Calculated properties

Q: What does PBEsol give for zinc-blende GaN (F-43m) (-1.2% biaxial strain in the (110) plane)?
A: The lowest optical phonon at the zone centre (negative if imaginary) is 543.6 cm⁻¹.

Q: What does PBEsol give for ordered Si0.25Ge0.75C (P-43m, cubic) (under uniaxial strain of -1% in the [001] direction)?
A: The volume is 11.4 Å³ per atom.

Task: estimate the LAK result for Co3 Cu3 Ni1 Zn1 (P-6m2, hexagonal) (remark: doubtful: it includes the strain energy of another functional's geometry).
Answer: formation energy 0.13 eV per atom

Task: estimate the PBE+D3(BJ) result for tantalum(IV) sulfide (R-3m, rhombohedral) (under biaxial strain of -1% in the (0001) plane).
Answer: strain normal to the (0001) plane 0.377 %

Q: What does PBE give for Cu1 Hg2 Ru1 (P4/mmm, tetragonal)?
A: The formation energy is 0.45 eV per atom.

Q: What does PBE give for ordered SrTi0.5Zr0.5O3 (I4/m, tetragonal)?
A: The calculated smallest direct gap is 2.648 eV.

Task: estimate the PBE result for O4 Ti1 V1 (Cmmm, orthorhombic) (under biaxial strain of +1.5% in the (100) plane).
Answer: lattice constant a 6.483 Å, lattice constant b 6.676 Å, lattice constant c 2.949 Å, density 4.236 g/cm³, mean distance to the nearest neighbour 1.952 Å and shortest distance from O to its first shell of neighbours 1.952 Å

Q: What does PBE give for Ni2 Pt1 Ru1 Si4 (Pm, monoclinic) (under biaxial strain of -0.8% in the (001) plane)?
A: The longest distance from Ni to its first shell of neighbours is 2.878 Å and the strain normal to the (001) plane is 0.722 %.

Q: What does PBEsol give for Al1 Co3 (Pm-3m, cubic)?
A: The density of states within about 0.2 eV of the Fermi level is 1.589 states/eV per atom, the mean Fermi velocity is 1.633 10⁵ m/s, the spin polarisation near the Fermi level is -76.12 % and the largest spin moment on one atom is 1.277 μB.

Q: What does PET-MAD-S 1.6 (machine-learned potential) give for Sc2InGa2N5 (R-3m) (+2.25% biaxial strain in the (0001) plane)?
A: The energy relative to the unstrained cell is 16.45 meV/atom and the mean in-plane stress, positive in tension is 10.43 GPa.

Q: What does PBEsol give for 4H-germanium (under biaxial strain of -4.5% in the (0001) plane)?
A: The energy relative to the unstrained cell is 52.17 meV/atom and the mean in-plane stress, positive in tension is -8.703 GPa.

Q: What does PBE give for Co4GeP (P-6m2)?
A: The volume is 10.9 Å³ per atom.